At the DFT (PBEsol) level, cubic intermetallic CoV (Pm-3m) (+1% strain applied along the [110] axis) shows a volume per atom of 11.7 Å^3/atom.
According to DFT (PBEsol), tetragonal magnesium mercury zinc sulfide (MgHgZn2S4) (I-42m) has a conduction-band effective mass of 0.17 mₑ.
According to PET-MAD-S 1.6 (machine-learned potential), cubic intermetallic TaPt7 (Fm-3m) (remark: without LO-TO splitting) has a highest Γ-point phonon frequency of 185 cm-1.
According to DFT (PBEsol), monoclinic cesium chromium selenide (CsCr5Se8) (C2/m) (at 1.5 GPa) has a volume per atom of 20.7 Å^3/atom.
According to DFT (LDA), Li6PS5Cl (F-43m) has an E_form of -1.17 eV/atom.
At the HSE06+BSE level, monoclinic SiH3F (P21/c) ([001]–[010] shear strain: +1.5%) shows an electron–hole binding energy of the lowest direct excitonic state of 2.456 eV, an energy of the first bright exciton of 5.293 eV and a BSE refractive index at 589 nm of 1.596.
At the DFT (r2SCAN) level, trigonal chromium ruthenium molybdenum nitride (CrRu2MoN4) (P3m1) shows a DOS within ~0.2 eV of E_F of 0.683 states/eV per atom.
According to optB88-vdW, tetragonal intermetallic FeRh2Al3 (P4/mmm) (remark: doubtful: it includes the strain energy of another functional's geometry) has an E_form of -0.81 eV/atom.
At the GW (G₀W₀@HSE06) level, trigonal magnesium mercury sulfide (MgHgS2) (P3m1) shows a calculated bandgap energy of 2.17 eV.
At the DFT (r2SCAN) level, tetragonal intermetallic Ni3Ga (I4/mmm) shows a volume per atom of 11.1 Å^3/atom.
According to SevenNet-0 (machine-learned potential), orthorhombic intermetallic FePt3Ni2 (Cmmm) has a compression modulus of 211 GPa.
At the PET-OMat-S (machine-learned potential) level, orthorhombic intermetallic Cd4Co (Ibam) shows a softest optical mode frequency at q = 0 (negative if unstable) of 31.25 cm-1.
According to SG4, rhombohedral intermetallic La4Zn2Al (R-3m) has a DOS within ~0.2 eV of E_F of 0.998 states/eV per atom.
At the rev-vdW-DF2 level, trigonal bismuth niobium telluride (BiNb2Te3) (P-3m1) shows a volume per atom of 25.1 Å^3/atom.
At the rev-vdW-DF2 level, Ag3Pd5 (C2/m) (C2/m order with 46% unlike pairs) shows a DOS within ~0.2 eV of E_F of 0.874 states/eV per atom.
According to WC, pyrochlore Sc2Si2O7 (Fd-3m) (+6.75% shear strain between [001] and [110]) has a calculated direct band gap of 3.763 eV.
According to PBEsol+D3(BJ), monoclinic lead bismuth oxide (PbBi2O4) (C2/m) has a directional harmonic mean hole mass ⟨1/m_h*⟩⁻¹ of 0.745 mₑ.
According to DFT (r2SCAN), scheelite-type LuAsO4 has a calculated direct band gap of 4.454 eV.
At the LAK level, Sr3In4O9 (R32) (remark: doubtful) shows a directional harmonic mean hole mass ⟨1/m_h*⟩⁻¹ of 2.001 mₑ.
At the rMS-RPBEl level, tetragonal intermetallic TiRu2Ni (P4/mmm) shows a DOS within ~0.2 eV of E_F of 0.957 states/eV per atom and a mean Fermi velocity ⟨v_F⟩ of 4.032 10⁵ m/s.
At the DFT (r2SCAN) level, trigonal Li2SiF6 (P321) (fixed Li2GeF6 cell) shows a conduction-band effective mass of 0.65 mₑ.
At the vdW-DF3-opt1 level, orthorhombic N (Cmcm) (at 3 GPa) shows a conduction-band effective mass of 1.68 mₑ.
According to vdW-DF, orthorhombic intermetallic Pt4Cu3Ag2 (Imm2) (remark: doubtful: it includes the strain energy of another functional's geometry) has an E_form of 0.07 eV/atom.
According to DFT (LDA), triclinic ZnSnGePAs (P1) ((001) in-plane biaxial strain of +2%, no out-of-plane cell relaxation) has a ΔE vs. the undeformed cell of 8.104 meV atom⁻¹ and an average in-plane stress (σ_xx + σ_yy)/2 (tensile > 0) of 2.946 GPa.